DFT results

silver platinum oxide (Ag₂PtO₃) (C2/m)
functional: DFT-r2SCAN
density ρ: 9.14 g/cm3
atomisation energy per atom: 3.68 eV atom⁻¹

Be₄AlHC₂O (P6₃mc)
functional: diffusion Monte Carlo on cohesion (with LDA's fixed nodes)
DMC cohesive energy: 4.85 eV atom⁻¹

niobium vanadium oxide (Nb₂VO₃) (P4mm)
functional: DFT-r2SCAN
remark: the magnetic order is undecided
net magnetization: 0.07 μ_B/atom

intermetallic Sr₂Mg₁₀Cd₂Sn₇ (I4mm)
functional: DFT-r2SCAN
cell volume per atom: 27.1 A^3/atom

copper aluminum oxide (Cu₃AlO₆) (P2/m)
functional: DFT-r2SCAN
theoretical electronic band gap: 0.00 eV

Co2MnO5(OH) (Pmn21)
functional: DFT-r2SCAN
remark: the magnetic order is undecided
largest local moment: 2.32 μB
μ_0M_s: 0.00 T
energy of the lowest non-ferromagnetic order relative to the ferromagnetic state: -2 meV per magnetic atom

magnesium hafnium platinum antimonide (MgHfPt₂Sb₂) (P4̄m2)
functional: r2SCAN+rVV10
density ρ: 11.01 g/cm3
energy relative to competing phases: 9 meV per atom
atomisation energy per atom: 5.32 eV atom⁻¹
DOS at EF: 0.00 per eV per atom

tungsten silicide (W₄Si₃) (P4mm)
functional: DFT-r2SCAN
enthalpy of formation: -0.20 eV atom⁻¹

SnGeSi₂ (P2₁/m)
functional: DFT-r2SCAN
theoretical direct gap Eg^dir: 0.24 eV

barium zinc titanium nitride (BaZnTi₂N₄) (P6̄2c)
functional: DFT-r2SCAN
net magnetization: 0.00 μ_B/atom

nickel palladium thallium hydride (NiPd₁₁Tl₄H₃) (Pmmm), double counting: fixed, bands: r2scan, kelvin: 600
functional: r2SCAN+DMFT at 600 K with a fixed double counting
share of the density of states projected onto magnetic ions at the poorer gap edge in dynamical mean-field theory (0 if there is no gap or a wide band sets it): 0.00 %

AlMoO3 (R-3)
functional: r2SCAN+U
enthalpy of formation: -2.64 eV atom⁻¹